Cd1 Mg1 S3 Zn1 (P1, no. 1); evGW@r²SCAN; computed minimum direct band gap 3.984 eV
Cs2PtF4Cl2 (I4/mmm), +2% uniaxial strain along [001]; r²SCAN+SOC; computed minimum direct band gap 2.177 eV
Hg1 Mg2 Te5 Zn2 (R3m, no. 160); r2SCAN; computed minimum direct band gap 1.062 eV
Ag1 S1 Tl1 (P4/nmm, no. 129); r2SCAN; computed minimum direct band gap 1.039 eV
As2 Au1 Cs4 Cu1 (C2/m, no. 12); HSE06; computed minimum direct band gap 1.691 eV
Al1 In2 N5 Sc2 (R3m, no. 160); mTASK; computed minimum direct band gap 3.316 eV
Ag1 Bi1 Br2 Cl4 Fr2 (I4/mmm, no. 139); HISS; computed minimum direct band gap 4.083 eV
Rb1 Se1 (Immm, no. 71); DD-PBE0; computed minimum direct band gap 3.547 eV
ordered NaBr$_{0.2}$I$_{0.8}$ (I4/mmm, no. 139); LDA; computed minimum direct band gap 3.338 eV
Na2ZnSnCl6 (R3); r2SCAN; computed minimum direct band gap 3.514 eV
Ba1 O4 Y2 (Fd$\bar{3}$m, no. 227); PBEsol; computed minimum direct band gap 3.712 eV
Hg4 S4 Te1 Zn1 (Imm2, no. 44), on the lattice of Cd4ZnS4Te; HSE06; computed minimum direct band gap 0.208 eV